HSE06 gives CrBiO3 (Pm-3m) (remark: not the ground state) a total magnetic moment per atom of 0.60 μ_B/atom. In experiments on CrBiO3 (C2/c), the saturation moment per atom is 0.01 μB (in a saturating field, approximate weak net moment of antiferromagnet, below 120 K).
PBEsol+DMFT gives CoNiP (P4/nmm, No. 129) ((100) biaxial strain, ε = -1.5%) a theoretical VBM–CBM gap of 0.00 eV.
r2SCAN gives Mn2CoNi9 (P4/mmm, No. 123) an average DOS within approximately ±0.4 eV of the Fermi level of 0.738 states/eV per atom, a spin polarization near the Fermi level of -56.99 % and a maximum atom-resolved spin moment of 3.651 Bohr magnetons.
GLLB-SC predicts that Ga5Al3Se5S3 (P3m1) (at 3 GPa) (remark: doubtful) has an electron effective mass m* of 0.59 m0.
HSE06 predicts that Sc4BiSe3 (I4/mmm, No. 139) has an elastic stiffness coefficient c33 of 195.1 GPa, an elastic stiffness coefficient c44 of 26.58 GPa, a polycrystalline Poisson's ratio ν (Hill average) of 0.280, a longitudinal sound speed in the polycrystalline material of 4.815 km/s, a S-wave velocity of the polycrystalline material of 2.662 km/s and a Debye temperature from elastic constants of 315.4 K.
MACE-MPA-0+D3(BJ) (machine-learned potential) predicts that ZnAl2ZrN4 (Pm, No. 6) has a formation energy from the elements of -1.15 eV atom⁻¹.
WC predicts that ordered TiIn0.8Ga0.2 (P4/mmm, No. 123) has an average DOS within approximately ±0.2 eV of the Fermi level of 0.853 states/eV per atom.
HSE06 predicts that Ba3LaCu4 (P4/mmm) has an average DOS within approximately ±0.2 eV of the Fermi level of 0.729 states/eV per atom.
r2SCAN predicts that Pt3Fe3Cu2 (Cmmm, No. 65) has a total magnetic moment per atom of 1.33 μ_B/atom.
TASK predicts that Cs2RbCoO6 (Fm-3m, No. 225) has a maximum atom-resolved spin moment of 1.645 Bohr magnetons.
r2SCAN predicts that Au3Ga (R3, No. 146) (remark: doubtful: it includes the strain energy of another functional's geometry) has a relative energy vs. the Immm polymorph of 6.25 meV atom⁻¹.
PET-MAD-S 1.6 (machine-learned potential) predicts that Sc4AuCu2Zn (R-3m, No. 166) has an elastic stiffness coefficient c44 of 36.73 GPa, a polycrystalline Poisson's ratio ν (Hill average) of 0.294, a longitudinal sound speed in the polycrystalline material of 4.590 km/s, a S-wave velocity of the polycrystalline material of 2.481 km/s and a Debye temperature from elastic constants of 313.9 K.
PBEsol predicts that Pb3SnSeTe2S (Pmm2, No. 25) has a V/N of 29.7 Å^3/atom.
mBEEF predicts that BaSrInSbO6 (F-43m, No. 216) has a V/N of 14.0 Å^3/atom.
r2SCAN predicts that HfTi3Bi2P2 (P3m1, No. 156) has a R(589 nm) of 46.41 %, a n(589 nm) of 3.359, a k at 589 nm of 2.464, a n(193 nm) of 1.558 and a k at 193 nm of 2.225.
mTASK predicts that GaB4As3PSb (P1, No. 1) (at a pressure of 6 GPa) has a direction-averaged hole mass mh (harmonic mean) of 0.199 m0.